Calculated properties

When the Zr(Al)–Y(Al) center in 2H-AlN (charge -1, spin 1, about Cs symmetry, nucleus: Y with 5 N at 2.18 to 2.87 Å, part of the defect, 2.89 Å from the atom with the most spin) is calculated with hybrid DFT (HSE06) (remark: sensitive to the k-mesh), the atomic spin population (Voronoi partitioning) is 0.336 electrons, the atomic s spin population ρ_s (PAW sphere) is 0.007 electrons, the integrated p spin density inside the atomic PAW sphere is 0.082 electrons, the d-projected spin magnetization within the atom's PAW sphere is 0.257 electrons and the f-projected spin magnetization within the atom's PAW sphere is 0.012 electrons.
We ran hybrid DFT (HSE06) on S on Si's site next to Te on Si's site in diamond cubic Si (Fd-3m) (charge +1, spin 1/2, about Cs symmetry, nucleus: Si with 4 Si at 2.35 to 2.37 Å, 3.75 Å from the atom with the most spin, mean of 2 alike) (remark: probably depends on the cell's size; sensitive to the k-mesh) and found that its atomic spin population (Voronoi partitioning) is 0.013 electrons, its atomic s spin population ρ_s (PAW sphere) is 0.002 electrons, its integrated p spin density inside the atomic PAW sphere is 0.001 electrons and its d-projected spin magnetization within the atom's PAW sphere is 0.001 electrons.
We ran DD-PBE0 on HSE06 geometries on the Ti(Hf)–F(O) center in HfZrO4 (Pc) (polar orthorhombic phase, Hf and Zr in alternate (001) planes, charge +2, spin 1/2, on the O site with 1 Hf and 2 Zr at a mean 2.11 Å, about C1 symmetry, nucleus: Hf with 7 O at 2.11 to 2.22 Å, 2.16 Å from the atom with the most spin) and found that its atomic spin population (Voronoi partitioning) is -0.006 electrons.
When W on Hf's site next to interstitial H in monoclinic HfO2 (P21/c) (charge +1, spin 1, about C1 symmetry, nucleus: Hf with 7 O at 2.04 to 2.25 Å, 3.36 Å from the atom with the most spin, the lower in isotropic coupling's size of 2 such) is calculated with PBEsol on HSE06 geometries, the atomic spin population (Voronoi partitioning) is 0.009 electrons.
When Mn(Ga) in zinc-blende GaAs (charge 0, spin 2, about C3v symmetry, nucleus: Ga with 4 As at 2.43 to 2.46 Å, 4.04 Å from the atom with the most spin, mean of 6 alike) is calculated with DD-PBE0 on HSE06 geometries, the atomic spin population (Voronoi partitioning) is 0.014 electrons.
We ran PBEsol on HSE06 geometries on In on Ge's site next to S on Ge's site in diamond-cubic Ge (Fd-3m) (at the measured lattice, charge 0, spin 1/2, about C3v symmetry, nucleus: Ge with 3 Ge at 2.45 Å and 1 S at 2.47 Å, with the most spin, mean of 3 alike) (remark: the cell is far too small for this state; sensitive to the k-mesh) and found that its atomic spin population (Voronoi partitioning) is 0.081 electrons.
We ran PBEsol on HSE06 geometries on the F(i)–Al(Si) center in 4H-SiC (4H polytype, charge -1, spin 1/2, on the hexagonal site of Si, about C1 symmetry, nucleus: Si with 1 F at 1.83 Å and 4 C at 1.90 to 1.93 Å, 1.9 Å from the atom with the most spin) (remark: this charge is never the stable one) and found that its atomic spin population (Voronoi partitioning) is -0.004 electrons.
When the Si(N)–Si(N) center in β-Si3N4 (P63/m) (charge -1, spin 1/2, on the N site with 3 Si at a mean 1.73 Å and the N site with 3 Si at a mean 1.73 Å, about C1 symmetry, nucleus: Si with 4 Si at 2.17 to 2.25 Å, part of the defect, 3.31 Å from the atom with the most spin) is calculated with PBEsol on HSE06 geometries (remark: this charge is never the stable one), the atomic spin population (Voronoi partitioning) is 0.009 electrons.
When the Zn(Sn)–Ta(Sn) center in rutile SnO2 (P42/mnm) (charge 0, spin 1/2, about Cs symmetry, nucleus: Ta with 6 O at 1.86 to 2.09 Å, part of the defect, 4.92 Å from the atom with the most spin) is calculated with PBEsol on HSE06 geometries, the atomic spin population (Voronoi partitioning) is -0.001 electrons.
When Mn on Y's site in bixbyite Y2O3 (charge +1, spin 3/2, on the Y site with 6 O at a mean 2.28 Å, about S6 symmetry, nucleus: Mn with 6 O at 1.99 to 2.00 Å, part of the defect and with the most spin) is calculated with PBEsol on HSE06 geometries, the atomic spin population (Voronoi partitioning) is 2.872 electrons.
We ran r²SCAN on HSE06 geometries on the Y(Zr)–C(O) center in monoclinic ZrO2 (charge +2, spin 1/2, on the O site with 3 Zr at a mean 2.09 Å, about C1 symmetry, nucleus: Zr with 6 O at 2.04 to 2.32 Å and 1 C at 2.54 Å, 2.54 Å from the atom with the most spin) and found that its atomic spin population (Voronoi partitioning) is 0.060 electrons.
We ran PBEsol on HSE06 geometries on Tc(Al) in corundum (Al2O3) (charge +3, spin 1/2, about C1 symmetry, nucleus: Tc with 6 O at 1.76 to 1.97 Å, part of the defect and with the most spin) and found that its atomic spin population (Voronoi partitioning) is 0.683 electrons.